Calculated properties

amorphous In-Ga-Zn oxide (In:Ga:Zn = 3:1:2), O atom (of a hydroxyl; neighbours Ga at 1.90 Å (which has 4 O), Zn at 2.20 Å (4 O), In at 2.34 Å (6 O); H at 0.979 Å; 0.98 Å from the defect) at two interstitial H from a split H2 (charge 0; as one H on metal and a hydroxyl; the metals nearest to either H are Zn at 1.6 Å, Zn at 1.9 Å, Ga at 2.3 Å, Zn at 2.5 Å and In at 2.7 Å) by HSE06 ΔSCF on r²SCAN geometries (remark: a learned potential made the glass; includes a lasting rearrangement of the glass) -> O 1s chemical shift in binding energy, referenced to the average of all O sites in the defect-free film 2.50 eV
hydroxyl-covered wurtzite-type ZnO(0001) bearing 5.6 bridge-bonded OH groups per square nanometer, surface Zn atom (bonded to 3 O; 1.5 Å below the adsorbate-free surface's top heavy atom) beside reacted AlMe3 (split into C2H6Al (on O) and CH3 (on Zn)), coverage = 0.92/nm2 by r²SCAN ΔSCF on r²SCAN+rVV10 geometries (remark: its lab check passed, but had no case like this; the slab has an unscreened polarization field; the slab's own field lowers the top's lines by roughly 0.2 eV against the substrate's; other products may be lower) -> Zn 2p3/2 relative binding energy (substrate line set to zero) 0.64 eV, initial-state contribution to the substrate-referenced zinc 2p3/2 binding-energy shift 0.59 eV
step CH$_{3}$C(O)CC(CH$_{3}$)O* → CH$_{3}$CCC(CH$_{3}$)O* + O* on O-precovered RhAl(110) (Al/Rh termination, 5.9 O nm⁻²), simulation cell of 1.01 nm² in the surface plane by r²SCAN+rVV10//rev-vdW-DF2 (remark: the same calculation in rev-vdW-DF2 missed its lab check on clean surfaces' barriers; the surface itself rearranges) -> forward activation barrier from the adsorbed reactant 0.59 eV, E$_{a}$ of the reverse step, with the products adsorbed apart as the reference 1.39 eV, change in transition-state energy from the clean surface, with both energies relative to the gas -0.12 eV
antipolar orthorhombic (Pbca) ZrO2 with Sc on 6.25% of the cation sites and Mo on 3.12% of the cation sites, stress-free, one quasi-random Zr29Sc2MoO64 cell by DFT (r2SCAN) (remark: not checked against measurements) -> energy referenced to the polar Pca21 structure -5.8 meV per formula unit